DFT results

At the PBEsol + harmonic transition-state theory on rescaled r2SCAN geometries and vibrations level, F<sub>i</sub> diffusion in trigonal NNb<sub>2</sub> (space group No. 162) (along the fastest axis, parallel to the (001) plane, HF and H<sub>2</sub> partial pressures of 1 bar each, dilute-solution approximation, compound formation neglected) (remark: not checked against measurements; one hop wasn't confirmed by a DFT saddle, so a barrier may be higher) shows a log10 permeability in atoms/(m·s) at 100 °C of -22.6, a log10 permeability in atoms/(m·s) at 400 °C of -4.9 and a log10 permeability in atoms/(m·s) at 800 °C of 3.4.

At the r2SCAN+rVV10 + harmonic transition-state theory on rescaled r2SCAN geometries and vibrations level, S migration by the interstitial mechanism in Ni2Si (space group Pnma) (in the fastest direction, along [010], under 1 bar each of H2S and H2, as if the solution stayed dilute and no compound formed) (remark: not checked against measurements; the small cell strains the interstitial, raising its energy; the small cell strains the saddle, raising its energy; an unconverged hop may be higher) shows a log10 permeability in atoms/(m·s) at 100 °C of -44.1, a log10 permeability in atoms/(m·s) at 400 °C of -15.9 and a log10 permeability in atoms/(m·s) at 800 °C of -2.7.

At the r2SCAN+rVV10 + harmonic transition-state theory on rescaled r2SCAN geometries and vibrations level, Cl migration by the interstitial mechanism in Ni3Si (space group Pm-3m) (under 1 bar of Cl2, as if the solution stayed dilute and no compound formed) (remark: not checked against measurements; the small cell strains the interstitial, raising its energy; the small cell strains the saddle, raising its energy; reaching this path from the most stable site may cost more) shows a log10 permeability in atoms/(m·s) at 100 °C of -72.8, a log10 permeability in atoms/(m·s) at 400 °C of -32.5 and a log10 permeability in atoms/(m·s) at 800 °C of -13.7.

According to r2SCAN + harmonic transition-state theory, N<sub>i</sub> diffusion in trigonal CW<sub>2</sub> (space group No. 162) (ground state N_C with the C atom pushed out, fast direction lying in (001), p(NH<sub>3</sub>) = p(H<sub>2</sub>) = 1 bar, infinite dilution, compound formation suppressed) (remark: not checked against measurements; the lowest interstitial has a host atom off its site, which may take a high barrier to reach; in the undisturbed crystal it would dissolve less, bind to vacancies more strongly and perhaps move faster; one saddle of the network is mostly a move of host atoms, with an assumed prefactor; reaching this path from the most stable site may cost more) has a log10 permeability in atoms/(m·s) at 100 °C of -12.2, a log10 permeability in atoms/(m·s) at 400 °C of 3.5 and a log10 permeability in atoms/(m·s) at 800 °C of 10.9.

According to PBEsol + harmonic transition-state theory on rescaled r2SCAN geometries and vibrations, He<sub>i</sub> diffusion in cubic NZr (space group No. 225) (in a 1 bar helium atmosphere, treated as a dilute solid solution with no compound phases) (remark: not checked against measurements) has a log10 permeability in atoms/(m·s) at 100 °C of -52.6, a log10 permeability in atoms/(m·s) at 400 °C of -22.0 and a log10 permeability in atoms/(m·s) at 800 °C of -7.8.

According to r2SCAN + harmonic transition-state theory, Br<sub>i</sub> diffusion in tetragonal Al<sub>3</sub>Ti (space group No. 139) (ground state Br_Al with the Al atom pushed out, fast direction lying in (001), p(HBr) = p(H<sub>2</sub>) = 1 bar, infinite dilution, compound formation suppressed) (remark: not checked against measurements; one saddle of the network is mostly a move of host atoms, with an assumed prefactor) has a log10 permeability in atoms/(m·s) at 100 °C of -69.2, a log10 permeability in atoms/(m·s) at 400 °C of -30.9 and a log10 permeability in atoms/(m·s) at 800 °C of -13.0.

At the r2SCAN + harmonic transition-state theory level, C<sub>i</sub> diffusion in trigonal NV<sub>2</sub> (space group No. 162) (migration through the N site with C kicking out its occupant, in the [001] direction of maximum diffusivity, CH<sub>4</sub>/H<sub>2</sub> atmosphere at 1 bar per gas, extrapolated from infinite dilution without compound formation) (remark: not checked against measurements; the lowest interstitial has a host atom off its site, which may take a high barrier to reach; in the undisturbed crystal it would dissolve less, bind to vacancies more strongly and perhaps move faster; one saddle of the network is mostly a move of host atoms, with an assumed prefactor; beyond the dilute limit, so only a formal value) shows a log10 permeability in atoms/(m·s) at 400 °C of 1.7 and a log10 permeability in atoms/(m·s) at 800 °C of 11.6.

According to r2SCAN + harmonic transition-state theory, P<sub>i</sub> diffusion in tetragonal NTi<sub>2</sub> (space group No. 136) (P on the N site with that atom kicked out in the ground state, along the fastest diffusion direction, [001], at 1 bar P2, assuming a dilute solution and no compound formation) (remark: not checked against measurements; the lowest interstitial has a host atom off its site, which may take a high barrier to reach; in the undisturbed crystal it would dissolve less, bind to vacancies more strongly and perhaps move faster; one saddle of the network is mostly a move of host atoms, with an assumed prefactor; a lower path may have been missed; reaching this path from the most stable site may cost more; beyond the dilute limit, so only a formal value) has a log10 permeability in atoms/(m·s) at 100 °C of 11.4.

According to RPBE + harmonic transition-state theory on rescaled r2SCAN geometries and vibrations, N<sub>i</sub> diffusion in trigonal CTa<sub>2</sub> (space group No. 164) ((001) in-plane, fastest direction overall, N<sub>2</sub> gas at 1 bar, extrapolated from infinite dilution assuming no compound forms) (remark: not checked against measurements; one saddle of the network is mostly a move of host atoms, with an assumed prefactor; beyond the dilute limit, so only a formal value) has a log10 permeability in atoms/(m·s) at 100 °C of -5.0, a log10 permeability in atoms/(m·s) at 400 °C of 5.1 and a log10 permeability in atoms/(m·s) at 800 °C of 9.9.

According to RPBE + harmonic transition-state theory on rescaled r2SCAN geometries and vibrations, P migration by the interstitial mechanism in WC (space group P-6m2) (at rest P takes a site of C and pushes that atom out, in the fastest direction, within the (001) plane, under 1 bar each of PH3 and H2, as if the solution stayed dilute and no compound formed) (remark: not checked against measurements; the small cell strains the interstitial, raising its energy; the small cell strains the saddle, raising its energy; the barrier within one plane is at rougher settings; one saddle of the network is mostly a move of host atoms, with an assumed prefactor; one hop wasn't confirmed by a DFT saddle, so a barrier may be higher) has a log10 permeability in atoms/(m·s) at 100 °C of -85.4, a log10 permeability in atoms/(m·s) at 400 °C of -37.3 and a log10 permeability in atoms/(m·s) at 800 °C of -14.8.

At the r2SCAN + harmonic transition-state theory level, S<sub>i</sub> diffusion in cubic CoSi (space group No. 198) (H<sub>2</sub>S and H<sub>2</sub> partial pressures of 1 bar each, dilute-solution approximation, compound formation neglected) (remark: not checked against measurements; the small cell strains the interstitial, raising its energy; the small cell strains the saddle, raising its energy) shows a log10 permeability in atoms/(m·s) at 100 °C of -84.5, a log10 permeability in atoms/(m·s) at 400 °C of -38.6 and a log10 permeability in atoms/(m·s) at 800 °C of -17.2.

According to PBEsol + harmonic transition-state theory on rescaled r2SCAN geometries and vibrations, P migration by the interstitial mechanism in IrSi (space group Pnma) (at rest P takes a site of Si and pushes that atom out, in the fastest direction, along [010], under 1 bar of P2, as if the solution stayed dilute and no compound formed) (remark: not checked against measurements; the lowest interstitial has a host atom off its site, which may take a high barrier to reach; in the undisturbed crystal it would dissolve less, bind to vacancies more strongly and perhaps move faster; one saddle of the network is mostly a move of host atoms, with an assumed prefactor; one hop wasn't confirmed by a DFT saddle, so a barrier may be higher) has a log10 permeability in atoms/(m·s) at 100 °C of -11.3, a log10 permeability in atoms/(m·s) at 400 °C of 1.3 and a log10 permeability in atoms/(m·s) at 800 °C of 7.2.